First-principles data

At the PBEsol on rescaled r2SCAN geometries level, a free-standing 0.75 nm thick (101) film of CuAl2 [I4/mcm] (12 atomic layers, both faces Al-terminated and cut 0.34 Å above the next Cu layer, with 4.3 O atoms/nm² adsorbed in an ordered layer on the top face, 300 K, current along [010]) (remark: not checked against measurements) shows a ballistic Landauer conductance per width of 4.38 G₀/nm, a Sharvin conductance per unit area of 0.452 ×10¹⁵ S/m², a ballistic conductance per area normalized to the bulk value of 0.474, a conductivity normalised by its bulk value at the same constant τ of 0.272 and a ballistic conductance normalized to the clean-film value in the same crystallographic direction of 0.657.

At the RPBE on rescaled r2SCAN geometries level, a freestanding (111) thin film (t = 3.08 nm) of cubic Rh [#225] (slab of 14 atomic layers, ordered H adlayer (8 atoms/nm²) on the top surface, 300 K, transport along [10-1]) (remark: not checked against measurements; functionals differ widely on its moments) shows a ballistic conductance per unit width at E − E<sub>F</sub> = -0.2 eV of 67.8 G₀/nm, a ballistic conductance per unit width at E − E<sub>F</sub> = -0.1 eV of 67.2 G₀/nm, a ballistic conductance per unit width at E − E<sub>F</sub> = +0.1 eV of 65.1 G₀/nm and a ballistic conductance per unit width at E − E<sub>F</sub> = +0.2 eV of 65.6 G₀/nm.

According to r2SCAN, a freestanding (100) thin film (t = 1.18 nm) of cubic ScAl [#221] (7 atomic layers thick, Al-terminated top and bottom, current in the [011] direction at 300 K) (remark: not checked against measurements) has a ballistic conductance per unit width at E − E<sub>F</sub> = -0.2 eV of 7.08 G₀/nm, a ballistic conductance per unit width at E − E<sub>F</sub> = -0.1 eV of 6.50 G₀/nm, a ballistic conductance per unit width at E − E<sub>F</sub> = +0.1 eV of 5.80 G₀/nm and a ballistic conductance per unit width at E − E<sub>F</sub> = +0.2 eV of 5.76 G₀/nm.

At the PBEsol on rescaled r2SCAN geometries level, a free-standing 0.71 nm thick (111) film of Al3Sc [Pm-3m] (3 atomic layers, with 3.5 N atoms/nm² adsorbed in an ordered layer on the top face, 300 K, current along [10-1]) (remark: not checked against measurements) shows a ballistic conductance per unit width at E − E<sub>F</sub> = +0.2 eV of 3.22 G₀/nm.